Computed values

At the HSE level, Sc$_{2}$Te$_{3}$ (scandium(III) telluride) [Fddd] shows a calculated direct band gap of 0.70 eV.

At the HSE level, SrHBr (strontium hydride bromide) [P4/nmm] shows a calculated direct band gap of 4.79 eV.

According to HSE, AgCs$_{2}$TeCl [P$\bar{6}$m2] has a calculated direct band gap of 1.71 eV.

At the r²SCAN+rVV10 level, AgLaCaS$_{3}$ [C2/m] shows a calculated direct band gap of 1.82 eV.